We ran r²SCAN on HSE06 geometries on the Al self-interstitial in α-Al₂O₃ (space group #167) (charge +2, spin 1/2, about C3 symmetry, nucleus: Al with 3 O at 1.77 Å and 1 Al at 2.25 Å, with the most spin) (remark: this charge is never the stable one; the isotropic part lacks core polarization) and found that its isotropic ²⁷Al hyperfine coupling a is 1301 MHz and its axial ²⁷Al hyperfine coupling b (A∥ = a + 2b) is 48.2 MHz.
We ran PBEsol on HSE06 geometries on a vacancy of N in wurtzite AlN (space group P63mc) (charge +2, spin 1/2, about C3v symmetry, nucleus: Al with 4 N at 1.86 to 1.93 Å, 5.1 Å from the atom with the most spin, mean of 3 alike) (remark: the isotropic part lacks core polarization) and found that its isotropic ²⁷Al hyperfine coupling a is 3.35 MHz and its axial ²⁷Al hyperfine coupling b (A∥ = a + 2b) is 0.45 MHz.
We ran r²SCAN on HSE06 geometries on Al on Hf's site next to interstitial H in monoclinic HfO2 (space group P21/c) (charge +1, spin 1/2, about C1 symmetry, nucleus: Al with 6 O at 1.87 to 2.18 Å, part of the defect, 2.93 Å from the atom with the most spin) (remark: a lower, rearranged state exists; the isotropic part lacks core polarization) and found that its isotropic ²⁷Al hyperfine coupling a is -1.12 MHz and its axial ²⁷Al hyperfine coupling b (A∥ = a + 2b) is 0.49 MHz.
When Al at an interstitial site in diamond cubic Si (charge +2, spin 1/2, about Td symmetry, nucleus: Al with 10 Si at 2.48 to 2.77 Å, part of the defect and with the most spin) is calculated with HSE06 (remark: the isotropic part lacks core polarization), the isotropic ²⁷Al hyperfine coupling a is 1392 MHz and the axial ²⁷Al hyperfine coupling b (A∥ = a + 2b) is 0.00 MHz.
When Al incorporated on the Si sublattice in hafnon (HfSiO₄) (charge 0, spin 1/2, about Cs symmetry, nucleus: Al with 4 O at 1.70 to 1.82 Å, part of the defect, 1.82 Å from the atom with the most spin) is calculated with HSE06 (remark: a lower, rearranged state exists; the isotropic part lacks core polarization), the isotropic ²⁷Al hyperfine coupling a is -21.6 MHz and the axial ²⁷Al hyperfine coupling b (A∥ = a + 2b) is 1.45 MHz.
When the Al–F complex (Al_Si–Fᵢ) in quartz (SiO₂) (space group #154) (charge +1, spin 1/2, about C1 symmetry, nucleus: Al with 4 O at 1.66 to 1.86 Å, part of the defect, 1.74 Å from the atom with the most spin) is calculated with HSE06 (remark: a lower, rearranged state exists; HSE06, which gave the structure, may spread the hole too far; the isotropic part lacks core polarization), the isotropic ²⁷Al hyperfine coupling a is -37.4 MHz and the axial ²⁷Al hyperfine coupling b (A∥ = a + 2b) is 1.07 MHz.
We ran r²SCAN on HSE06 geometries on the Al–O complex (Al_Si–Oᵢ) in β-Si₃N₄ (charge +1, spin 1, about C1 symmetry, nucleus: Al with 4 N at 1.79 to 1.95 Å and 1 O at 1.92 Å, part of the defect, 1.88 Å from the atom with the most spin) (remark: the isotropic part lacks core polarization) and found that its isotropic ²⁷Al hyperfine coupling a is -20.3 MHz and its axial ²⁷Al hyperfine coupling b (A∥ = a + 2b) is -0.15 MHz.